## AuCu3-type Sn3Y, (111) surface plane, 10.7 Å thick film
r²SCAN results
remark: doubtful
average DOS within approximately ±0.2 eV of the Fermi level: 0.468 states/eV per atom

## rock-salt HfN
LDA (VWN) results
average DOS within approximately ±0.2 eV of the Fermi level: 0.305 states/eV per atom
average Fermi velocity: 10.91 10⁵ m/s

## PtPdSTe [#160], freestanding sheet, 4-layer
rev-vdW-DF2 results
average DOS within approximately ±0.2 eV of the Fermi level: 0.573 states/eV per atom

## Bi2TiZr2Mg [#71], (100) surface plane, 8.3 Å thick film
LDA results
average DOS within approximately ±0.2 eV of the Fermi level: 0.954 states/eV per atom